## TiSn2Pt2Se10 [P3m1, No. 156]
r²SCAN0 results
remark: doubtful
calculated minimum direct energy gap: 1.044 eV

## C3Cl3N3 [C2/c], at 8 GPa
r²SCAN+D3(BJ) results
calculated minimum direct energy gap: 3.776 eV

## BaSr2Ti3O9 [P-3m1, No. 164], (0001) in-plane biaxial strain of +0.8%
r²SCAN results
calculated minimum direct energy gap: 2.414 eV

## LiAcFeH6 [P3m1], -1.5% uniaxial strain along [0001], other dimensions held
HSE results
calculated minimum direct energy gap: 2.811 eV
ΔE vs. the undeformed cell: 0.963 meV atom⁻¹
uniaxial stress (+ tensile, − compressive): -1.783 GPa